{"formula": "Rb4SiO4", "sg": "P-1", "xc": "HSE06 hybrid DFT", "computed smallest direct gap [eV]": 4.24, "bandgap calculated with spin–orbit coupling (SOC) [eV]": 4.18}
{"formula": "Cs2CeBi2S6", "sg": "C2/m", "xc": "HSE06 hybrid DFT", "computed smallest direct gap [eV]": 2.03, "bandgap calculated with spin–orbit coupling (SOC) [eV]": 1.82, "computed lowest direct energy gap with spin–orbit effects [eV]": 1.85}
{"formula": "BaLaBiCuO5", "sg": "No. 99", "xc": "r2SCAN meta-GGA", "computed smallest direct gap [eV]": 0.17, "bandgap calculated with spin–orbit coupling (SOC) [eV]": 0.05}
{"formula": "Na2Li2PbO4", "sg": "No. 12", "xc": "HSE06 hybrid DFT", "computed smallest direct gap [eV]": 3.02, "bandgap calculated with spin–orbit coupling (SOC) [eV]": 2.88, "computed lowest direct energy gap with spin–orbit effects [eV]": 3.02}
{"formula": "Li3Pa2ZrSe6", "sg": "No. 12", "xc": "HSE06 hybrid DFT", "computed smallest direct gap [eV]": 0.35}
{"formula": "NbOBr2Cl", "sg": "No. 5", "xc": "HSE06 hybrid DFT", "computed smallest direct gap [eV]": 3.11, "bandgap calculated with spin–orbit coupling (SOC) [eV]": 3.06}
{"formula": "Nb2FeRuAs2", "sg": "No. 6", "xc": "HSE06 hybrid DFT", "computed smallest direct gap [eV]": 1.05, "bandgap calculated with spin–orbit coupling (SOC) [eV]": 1.05}
{"formula": "Ra2PuO2(PO4)2", "sg": "No. 12", "xc": "r2SCAN meta-GGA", "computed smallest direct gap [eV]": 1.69, "bandgap calculated with spin–orbit coupling (SOC) [eV]": 1.45}
{"formula": "ScPaBr6", "sg": "No. 12", "xc": "HSE06 hybrid DFT", "computed smallest direct gap [eV]": 1.11}
{"formula": "NaOH·H2O", "sg": "Pbca", "xc": "r2SCAN+rVV10", "computed smallest direct gap [eV]": 5.00}
{"formula": "AlVO4-type aluminum orthophosphate", "sg": "No. 2", "xc": "HSE06 hybrid DFT", "computed smallest direct gap [eV]": 7.86, "bandgap calculated with spin–orbit coupling (SOC) [eV]": 7.70, "measured": "AlPO4 (phase not stated): optical gap = 8.1 eV"}
{"formula": "Sr2Fe2OSe2F2", "sg": "No. 139", "xc": "HSE06 hybrid DFT", "computed smallest direct gap [eV]": 3.09}
{"formula": "AgCu(BF4)2", "sg": "No. 164", "xc": "HSE06 hybrid DFT", "computed smallest direct gap [eV]": 3.35, "bandgap calculated with spin–orbit coupling (SOC) [eV]": 3.29}
{"formula": "BaMgMnF7", "sg": "No. 14", "xc": "HSE06 hybrid DFT", "computed smallest direct gap [eV]": 3.63}
{"formula": "SrCrN2", "sg": "P21/c", "xc": "HSE06 hybrid DFT", "computed smallest direct gap [eV]": 1.25}
{"formula": "K3PmSm2Se6", "sg": "No. 12", "xc": "HSE06 hybrid DFT", "remark": "4f levels left out", "computed smallest direct gap [eV]": 3.10}
{"formula": "BaZnOSe", "sg": "No. 63", "xc": "HSE06 hybrid DFT", "computed smallest direct gap [eV]": 3.01, "bandgap calculated with spin–orbit coupling (SOC) [eV]": 2.98}
{"formula": "Gd5Lu3O12", "sg": "I212121", "xc": "HSE06 hybrid DFT", "computed smallest direct gap [eV]": 5.04}
{"formula": "RbMg4Bi2As", "sg": "No. 123", "xc": "HSE06 hybrid DFT", "computed smallest direct gap [eV]": 1.12, "bandgap calculated with spin–orbit coupling (SOC) [eV]": 0.61, "computed lowest direct energy gap with spin–orbit effects [eV]": 0.61}
{"formula": "Ga3HfBr7", "sg": "No. 8", "xc": "HSE06 hybrid DFT", "computed smallest direct gap [eV]": 3.20, "bandgap calculated with spin–orbit coupling (SOC) [eV]": 3.03, "computed lowest direct energy gap with spin–orbit effects [eV]": 3.16}
{"formula": "AuRhS2", "sg": "R-3m", "xc": "HSE06 hybrid DFT", "computed smallest direct gap [eV]": 2.34, "bandgap calculated with spin–orbit coupling (SOC) [eV]": 1.53, "computed lowest direct energy gap with spin–orbit effects [eV]": 2.31}
{"formula": "Rb2GeTe3O12", "sg": "No. 166", "xc": "r2SCAN meta-GGA", "computed smallest direct gap [eV]": 1.78, "bandgap calculated with spin–orbit coupling (SOC) [eV]": 1.55}
{"formula": "Cd2OSe", "sg": "No. 36", "xc": "HSE06 hybrid DFT", "computed smallest direct gap [eV]": 0.40, "bandgap calculated with spin–orbit coupling (SOC) [eV]": 0.33, "computed lowest direct energy gap with spin–orbit effects [eV]": 0.37}
{"formula": "Li2MnH5", "sg": "No. 31", "xc": "HSE06 hybrid DFT", "computed smallest direct gap [eV]": 1.51}
{"formula": "VClF", "sg": "No. 12", "xc": "r2SCAN+U+rVV10", "computed smallest direct gap [eV]": 3.20}
{"formula": "Li2BiS3", "sg": "P-1", "xc": "HSE06 hybrid DFT", "computed smallest direct gap [eV]": 2.12, "bandgap calculated with spin–orbit coupling (SOC) [eV]": 1.77, "computed lowest direct energy gap with spin–orbit effects [eV]": 1.87}
{"formula": "Cs2SnSbH", "sg": "No. 11", "xc": "HSE06 hybrid DFT", "computed smallest direct gap [eV]": 1.01, "bandgap calculated with spin–orbit coupling (SOC) [eV]": 0.97, "computed lowest direct energy gap with spin–orbit effects [eV]": 0.97}
{"formula": "FrLiLa2O4", "sg": "Cmcm", "xc": "HSE06 hybrid DFT", "computed smallest direct gap [eV]": 4.55, "bandgap calculated with spin–orbit coupling (SOC) [eV]": 4.45, "computed lowest direct energy gap with spin–orbit effects [eV]": 4.45}
{"formula": "Ag3SeO3F3", "sg": "No. 146", "xc": "HSE06 hybrid DFT", "computed smallest direct gap [eV]": 1.11, "bandgap calculated with spin–orbit coupling (SOC) [eV]": 0.95, "computed lowest direct energy gap with spin–orbit effects [eV]": 1.01}
{"formula": "C13H8Br2O", "sg": "No. 37", "xc": "HSE06 hybrid DFT", "computed smallest direct gap [eV]": 3.84, "bandgap calculated with spin–orbit coupling (SOC) [eV]": 3.78}
{"formula": "Ba2AcNpO6", "sg": "No. 14", "xc": "r2SCAN meta-GGA", "computed smallest direct gap [eV]": 1.16, "bandgap calculated with spin–orbit coupling (SOC) [eV]": 0.97}
{"formula": "C3H3CuN2", "sg": "P21/c", "xc": "r2SCAN+rVV10", "computed smallest direct gap [eV]": 2.80}